DFT results

CH3NCH adsorbed on Ni/Si-terminated NiSi(010) (axes b < a < c) by rev-vdW-DF2 => net adsorbate charge (Bader partitioning of the electron density) -0.99 e, change in work function due to adsorption of one adsorbate per 1.16 nm² -0.77 eV, maximum harmonic vibrational wavenumber of the adsorbate 3035 cm-1
cyclo-CCCH2CH2CHCHCH2CH_ads at the Ru(0001) surface by r²SCAN+rVV10//rev-vdW-DF2 (remark: the same calculation in rev-vdW-DF2 missed its lab check) => ΔE_form (ref. CH4(g) and H2(g)) 7.12 eV